DFT results

With r2SCAN, we obtain for AlKTe₂ in #140 a ΔHf of -0.96 eV per atom.

With SevenNet-0 (machine-learned potential), we obtain for a Zn-for-Al substitution (next to 7 Al and 7 Co) in Al₉Co₇ in #221 (1 in 18) a ΔE_sub of 0.93 eV.

With HSE06@PBE, we obtain for the (11-20) surface of GaAlN2 in R3m (6.3 Å film) a calculated min. direct gap of 3.417 eV.

Calculations on a (001)-oriented surface of MgTe in #225 (9.0 Å film) with r2SCAN yield an electron affinity (EA) of 4.20 eV.

With PBEsol, we obtain for a neutral Ir interstitial in Mo3IrCuAl3 in P3m1 (32-atom cell) a density of electronic states g(E) within roughly 0.4 eV on either side of the Fermi level of 0.599 states/eV per atom.

With revPBE, we obtain for a (010)-oriented surface of GeSnTe₂ in #8 (12.9 Å film) a valence band maximum below the vacuum level of 4.62 eV.

With AM05, we obtain for a Sn-for-Mn substitution in AlMnO₃ in #2 (1 in 6) a net spin magnetization integrated over the cell of 5 μB and a maximum spin magnetic moment on a single atom of 4.278 μB.

With PBE, we obtain for a neutral Mg vacancy in MgTe₂Zn in #31 (32-atom cell) (remark: doubtful: the moment doesn't fit the electron count, so bands are partly filled on this k-mesh) a net spin magnetization integrated over the cell of 1.248 μB and a maximum spin magnetic moment on a single atom of 0.140 μB.

With EAM (force field), we obtain for FeMoPt₂ in #123 a mean atomic volume of 14.3 Å3/atom.

Calculations on a sheet of MnBi2P2I2 in R-3m (2 layers) with rev-vdW-DF2 yield a magnetization M of 0.71 μ_B/atom.

With HSE06@PBE, we obtain for the (010) surface of Cd2ZnS2Se in Imm2 (6.1 Å film) a calculated energy gap of 2.56 eV.

With r2SCAN, we obtain for a neutral Co-on-Ni antisite in CoNiSi₄ in #166 (48-atom cell, from the pure elements) (remark: doubtful: it includes the strain energy of another functional's geometry) a ΔEf of -0.17 eV.

Calculations on a (110)-oriented surface of cubic AsB in #216 (10.1 Å film) with PET-OMat-S+D3(BJ) (machine-learned potential) yield a specific surface energy of 1.90 J/m2.

Calculations on a (11-20)-oriented surface of Cu₂Pt in #164 (6.7 Å film) with PBE yield a work function of 4.71 eV.

With PBEsol, we obtain for a (110)-oriented surface of AlCuTe₂ in #122 (8.6 Å film) an electron affinity (EA) of 4.07 eV.

With AM05, we obtain for a neutral Ir-on-Pa antisite in PaIr3 in P4/mmm (under +2.4% of biaxial strain in the (001) plane, 32-atom cell, Ir-rich) (remark: doubtful: it includes the strain energy of another functional's geometry) a ΔEf of 2.93 eV.

With PBEsol, we obtain for a (100)-oriented surface of AuSn₂ in #61 (6.9 Å film) a calculated energy gap of 0.00 eV. Measurements on bulk AuSn2 (Pbca) find a band gap of 0 eV (a metal, no gap).

Calculations on a (11-20)-oriented surface of CsLiS in #194 (4.3 Å film) with HSE06@PBE yield an electron affinity (EA) of 1.24 eV.

With rigid-ion Morse (force field), we obtain for a (001)-oriented surface of GeO₄Ti in #14 (7.4 Å film) a specific surface energy of 1.92 J/m2.

Calculations on an Ag-for-Mg substitution in rutile F₂Mg in #136 (under -2.4% of biaxial strain in the (001) plane, 1 in 8) with PET-OMat-S (machine-learned potential) yield a ΔE_sub of 7.84 eV.

With PBE, we obtain for D022 Al₃Ta an a of 3.859 Å and a unit cell dimension c of 8.568 Å. As measured, it has a = 5.433 Å (D0_22 type, larger face-centred cell).

With PBE, we obtain for a Ge-for-Al substitution (site 5 of 5) in Al₁₀MoW in #149 (1 in 40) a ΔE_sub of 0.57 eV.

With PBE, we obtain for the (010) surface of InScAl2O6 in P21/c (5.1 Å film) a mean nearest-neighbour distance of 1.857 Å, a separation of the film's two opposite outermost atomic planes of 4.089 Å and a separation of the closest pair of atoms of 1.736 Å.

Calculations on a (010)-oriented surface of HfO₄Zr in #65 (10.4 Å film) with PET-OMat-S (machine-learned potential) yield a specific surface energy of 1.09 J/m2.